| compound | case | theory | remark | Gibbs energy ΔG of the post-reactive complex relative to the reactants at infinite separation (25 °C) [kJ mol⁻¹] |
|---|---|---|---|---|
| aqueous cleavage of the Si-N bond of Si(NH2)2-NH in the ring Si(NH2)2NH(SiH2NH)2 (a cluster model of silicon nitride) by F⁻ | 3 added explicit waters, c(etchant) = 1 mol/L, along the associative path | PBE0-D3(BJ)/SMD//B3LYP-D4 | this method missed its lab check | 6.0 |
| OH⁻-induced rupture of the Si–Si bond in the model SiGe cluster SiH2(OH)-Si(SiH3)2GeH3 in water | 3 added explicit waters, c(etchant) = 1 mol/L, along the associative path | ωB97M-V/C-PCM//B3LYP-D4 | this method missed its lab check | -91.7 |
| Si-N bond breaking by HF (aqueous, SiO_xN_y cluster model Si(OSiH3)3-NHSiH3) | 3 added explicit waters, c(etchant) = 1 mol/L, along the associative path | PBE0-D3(BJ)/SMD//B3LYP-D4 | this method missed its lab check | -2.7 |
| Ge-Ge bond oxidation by aqueous peracetic acid (Ge cluster model GeF3-GeH3) | reactants plus 3 explicit H2O, etchant conc. 1 M, multistep oxidative route | LC-ωPBE-D3(BJ)/SMD//B3LYP-D4 | this method missed its lab check | -377.2 |
| Si-O cleavage by aqueous OH⁻ etchant in a SiF3-OB(OH)2 cluster model of BSG (borosilicate glass) | 3 added explicit waters, c(etchant) = 1 mol/L, along the associative path | DLPNO-CCSD(T)/CBS//B3LYP-D4 plus ωB97M-V/SMD solvation | this method missed its lab check | -81.8 |
| wet-etch step in which HCl in water breaks the Mo-O bond of the MoO3 cluster model MoO2(OH)-OMoO2OH | 1 M pre-complexed etchant, +3 explicit H2O, new metal-ligand bond forms first | PBE0-D3(BJ)/SMD//B3LYP-D4 | this method missed its lab check; includes the metal's uptake of water; the metal may hold too few waters; forms with a further bridge, which can be much lower, were left out | -3.9 |
| rupture by the aqueous HF2⁻ anion of the silicon-silicon bond in the Si(OSiH3)2(SiH3)-SiH3 cluster used to model silicon covered by its native oxide | 3 added explicit waters, c(etchant) = 1 mol/L, along the associative path | LC-ωPBE-D3(BJ)/SMD//B3LYP-D4 | this method missed its lab check | -99.6 |
| the aqueous cleavage of the Si-F bond of Si(OH)2F-F by water | 3 further explicit waters, in pure water, associative path | r²SCAN-D4/SMD//B3LYP-D4 | this method missed its lab check | 14.2 |